orthorhombic CuGeO3 (compare: mixture) was studied in PBEsol against the same mixture relaxed again, where its E(compound) − E(competing-phase mixture) in PBEsol equals 83 meV atom⁻¹.
Within PBEsol against the same mixture relaxed again, CuAsTe (space group No. 62) (compare: mixture) is found to have an E(compound) − E(competing-phase mixture) in PBEsol of 12 meV atom⁻¹.